Computed values

At the r2SCAN level, the hexagonal ZrCoGa (10-10) surface (No. 189) (19.8 Å film) shows a mean NN distance of 2.516 Å, a z_max − z_min of the slab's atomic positions of 18.19 Å and a shortest interatomic distance d_min of 2.385 Å.
According to PBEsol, the orthorhombic PbSn2S2Se (001) surface (No. 36) (8.8 Å film) has a mean NN distance of 2.675 Å, a z_max − z_min of the slab's atomic positions of 5.757 Å and a shortest interatomic distance d_min of 2.572 Å.
According to r2SCAN, the monoclinic Ag4Cu (001) surface (No. 15) (9.2 Å film) has a mean NN distance of 2.718 Å, a z_max − z_min of the slab's atomic positions of 7.035 Å and a shortest interatomic distance d_min of 2.586 Å.
According to r2SCAN, the (11-20) surface of RbFeO6I (P312) (10.1 Å film) has a mean NN distance of 1.926 Å, a z_max − z_min of the slab's atomic positions of 10.44 Å and a shortest interatomic distance d_min of 1.602 Å.
According to PBEsol, the (100) surface of WCo3 (I4/mmm) (8.9 Å film) has a mean NN distance of 2.451 Å, a z_max − z_min of the slab's atomic positions of 7.047 Å and a shortest interatomic distance d_min of 2.409 Å.
According to PBEsol, the orthorhombic Hf2Zr2NbN5 (010) surface (No. 44) (9.0 Å film) has a mean NN distance of 2.182 Å, a z_max − z_min of the slab's atomic positions of 7.097 Å and a shortest interatomic distance d_min of 2.102 Å.
At the r2SCAN level, the tetragonal AgCuAl2S4 (100) surface (No. 121) (5.3 Å film) shows a mean NN distance of 2.186 Å, a z_max − z_min of the slab's atomic positions of 5.801 Å and a shortest interatomic distance d_min of 2.078 Å.
At the r2SCAN level, the cubic CoAl12 (001) surface (No. 204) (7.4 Å film) shows a mean NN distance of 2.593 Å, a z_max − z_min of the slab's atomic positions of 6.412 Å and a shortest interatomic distance d_min of 2.485 Å.
According to PBEsol, the (100) surface of Co2Pt (C2/m) (15.4 Å film) has a mean NN distance of 2.500 Å, a z_max − z_min of the slab's atomic positions of 14.01 Å and a shortest interatomic distance d_min of 2.434 Å.
According to r2SCAN, the trigonal CoPtNi2Si5 (11-20) surface (No. 156) (7.5 Å film) has a mean NN distance of 2.277 Å, a z_max − z_min of the slab's atomic positions of 6.080 Å and a shortest interatomic distance d_min of 2.150 Å.
According to HSE06, the tetragonal Ra2MgF6 (100) surface (No. 139) (6.1 Å film) has a mean NN distance of 2.231 Å, a z_max − z_min of the slab's atomic positions of 6.078 Å and a shortest interatomic distance d_min of 1.910 Å.
At the HSE06+D3 level, a sheet of ZrSnS3Se (Pmn21) (5 layers) shows a mean NN distance of 2.566 Å, a height difference Δz between the highest and lowest atoms of 27.85 Å and an avg. interlayer spacing of 6.194 Å.
At the r2SCAN level, the (101) surface of Sr2Sb2Te (I4/mmm) (4.2 Å film) shows a mean NN distance of 3.050 Å, a z_max − z_min of the slab's atomic positions of 2.008 Å and a shortest interatomic distance d_min of 2.961 Å.
At the r2SCAN level, the monoclinic Cu2I3 (010) surface (No. 9) (18.4 Å film) shows a mean NN distance of 2.536 Å, a z_max − z_min of the slab's atomic positions of 16.97 Å and a shortest interatomic distance d_min of 2.474 Å.
According to PBEsol, the (110) surface of VCo2Ga (Fm-3m) (6.0 Å film) has a mean NN distance of 2.378 Å, a z_max − z_min of the slab's atomic positions of 4.445 Å and a shortest interatomic distance d_min of 2.331 Å.
At the r2SCAN level, the orthorhombic Ba3CaMg (001) surface (No. 63) (9.3 Å film) shows a mean NN distance of 3.814 Å, a z_max − z_min of the slab's atomic positions of 6.952 Å and a shortest interatomic distance d_min of 3.569 Å.
According to HSE06, the (010) surface of SnTiO3 (P21/m) (5.6 Å film) has a mean NN distance of 1.867 Å, a z_max − z_min of the slab's atomic positions of 4.458 Å and a shortest interatomic distance d_min of 1.739 Å.
At the r2SCAN level, the cubic YAg2Al (110) surface (No. 225) (9.5 Å film) shows a mean NN distance of 2.833 Å, a z_max − z_min of the slab's atomic positions of 7.754 Å and a shortest interatomic distance d_min of 2.742 Å.
According to PBEsol, a (11-20) slab of ScPdSi (about 11 Å thick (on the ordered crystal's own axes), with Ni for the outermost Pd) has a mean NN distance of 2.477 Å, a height difference Δz between the highest and lowest atoms of 8.424 Å and a distance from a substituted site to the nearest host atom in the film of 2.266 Å.
At the PBEsol level, the tetragonal IrPt3 (100) surface (No. 129) (5.5 Å film) shows a mean NN distance of 2.618 Å, a z_max − z_min of the slab's atomic positions of 4.678 Å and a shortest interatomic distance d_min of 2.572 Å.
According to r2SCAN, the (11-20) surface of InAlSb2 (R3m) (6.7 Å film) has a mean NN distance of 2.709 Å, a z_max − z_min of the slab's atomic positions of 5.193 Å and a shortest interatomic distance d_min of 2.657 Å.
At the r²SCAN+D3(BJ) level, a nanosheet of monoclinic CuAlTe2 (No. 6) (3 layers) shows a mean NN distance of 2.631 Å, a height difference Δz between the highest and lowest atoms of 15.98 Å and an avg. interlayer spacing of 6.293 Å.
According to PBEsol, the orthorhombic Fe7Co (110) surface (No. 69) (4.0 Å film) has a mean NN distance of 2.351 Å, a z_max − z_min of the slab's atomic positions of 3.035 Å and a shortest interatomic distance d_min of 2.349 Å.
According to r2SCAN, the (100) surface of SrCuGe (I41md) (8.6 Å film) has a mean NN distance of 2.641 Å, a z_max − z_min of the slab's atomic positions of 6.651 Å and a shortest interatomic distance d_min of 2.317 Å.
According to r2SCAN, the rhombohedral InSbSnS (11-20) surface (No. 160) (4.8 Å film) has a mean NN distance of 2.636 Å, a z_max − z_min of the slab's atomic positions of 3.421 Å and a shortest interatomic distance d_min of 2.559 Å.
At the r2SCAN level, the monoclinic TaW2Mo8 (110) surface (No. 12) (12.4 Å film) shows a mean NN distance of 2.625 Å, a z_max − z_min of the slab's atomic positions of 11.61 Å and a shortest interatomic distance d_min of 2.483 Å.
At the r2SCAN level, the orthorhombic AuAg4In (010) surface (No. 65) (12.5 Å film) shows a mean NN distance of 2.912 Å, a z_max − z_min of the slab's atomic positions of 10.47 Å and a shortest interatomic distance d_min of 2.885 Å.
At the PBEsol level, the cubic MgIrCoAl (110) surface (No. 216) (8.4 Å film) shows a mean NN distance of 2.519 Å, a z_max − z_min of the slab's atomic positions of 7.211 Å and a shortest interatomic distance d_min of 2.461 Å.
According to r2SCAN, the orthorhombic La3Pt2NiZnSn2 (010) surface (No. 38) (6.5 Å film) has a mean NN distance of 2.753 Å, a z_max − z_min of the slab's atomic positions of 4.907 Å and a shortest interatomic distance d_min of 2.615 Å.
According to HSE06, the orthorhombic Ag2GeS2Te (100) surface (No. 44) (6.2 Å film) has a mean NN distance of 2.350 Å, a z_max − z_min of the slab's atomic positions of 4.534 Å and a shortest interatomic distance d_min of 2.117 Å.
According to PBEsol, the monoclinic MnPt6Ni5 (001) surface (No. 10) (19.4 Å film) has a mean NN distance of 2.594 Å, a z_max − z_min of the slab's atomic positions of 17.21 Å and a shortest interatomic distance d_min of 2.568 Å.
At the r2SCAN level, the (001) surface of V3Cu2 (I4/mmm) (20.6 Å film) shows a mean NN distance of 2.527 Å, a z_max − z_min of the slab's atomic positions of 19.46 Å and a shortest interatomic distance d_min of 2.481 Å.